Computed values

the reaction of Hf(CH3O)Cl3 with CH3OH to form Hf(CH3O)2Cl2 and HCl in the gas phase was studied in ωB97M-V//ωB97X-D3(BJ) (remark: this method missed its lab check on transition metals' reaction enthalpies), where its 298 K reaction enthalpy equals 9.0 kJ mol⁻¹, its reaction free energy ΔG at 100 °C and 1 bar equals 13.7 kJ mol⁻¹, its reaction free energy ΔG at 200 °C and 1 bar equals 15.5 kJ mol⁻¹, its reaction free energy ΔG at 300 °C and 1 bar equals 17.3 kJ mol⁻¹ and its reaction free energy ΔG at 400 °C and 1 bar equals 19.1 kJ mol⁻¹. Within r2SCAN-D4//ωB97X-D3(BJ), the gas-phase Rh(C2H4)2(acac) + CH3CH2I oxidative addition yielding Rh(C2H4)2(C2H5)(acac)I (acac: acetylacetonate) (remark: the same calculation in ωB97M-V missed its lab check on transition metals' reaction enthalpies) is found to have a 298 K reaction enthalpy of -16.1 kJ mol⁻¹. the metathesis reaction Sn(CH3)2Cl2 + Al(CH3)3 → Sn(CH3)3Cl + Al(CH3)2Cl in the gas phase was studied in r2SCAN-D4//ωB97X-D3(BJ) (remark: not checked against measurements), where its 298 K reaction enthalpy equals -59.8 kJ mol⁻¹. Within PBE0-D3(BJ)//ωB97X-D3(BJ), the gas-phase abstraction pathway from Nb(CH3O)5 + O to Nb(CH3O)4(HCHO) + OH (remark: the same calculation in ωB97M-V missed its lab check on transition metals' reaction enthalpies) is found to have a 298 K reaction enthalpy of -53.0 kJ mol⁻¹.